Calculated properties

[PBEsol+SOC] Zr3NbAl2C2 [P3m1]: theoretical band gap = 0.0 eV
[r²SCAN+D3(BJ)] C4H4GaI3N2 [P-1], -3.6% biaxial strain in (010), no Poisson relaxation: theoretical band gap = 2.4 eV